Within r²SCAN, the neutral thorium vacancy (V_Th) in hexagonal intermetallic ThAgIn (P6_3/mmc) (at the Th-rich extreme) is found to have a formation energy of 1.8 eV.

Within r²SCAN, the neutral selenium vacancy (V_Se) in monoclinic Ca2P2Se6 (P2_1/c) (lattice site 4e, (x, y, z) = (0.27, 0.7, 0.95), at the Se-rich chemical potential) is found to have a formation energy of 1.1 eV.

Within r²SCAN, the neutral lithium vacancy (V_Li) in cubic intermetallic LiMg2Tl (Fm-3m) (at the Li-rich extreme) is found to have a formation energy of 0.0 eV.

Within r²SCAN+U, the neutral oxygen vacancy (V_O) in monoclinic Cr2P3O11 (C2/c) (at (0.09, 0.15, 0.21), Wyckoff 8f, μ_O at the O-rich limit) is found to have a formation energy of 2.1 eV.